| Crystal | Space group | Functional | Mean atomic volume [Å³/atom] |
|---|---|---|---|
| RaBe2P2 | I4/mmm | PET-MAD-S 1.6 (machine-learned potential) | 19.2 |
| Nb2Ir2GaBi | I-42d | DFT-r2SCAN | 19.6 |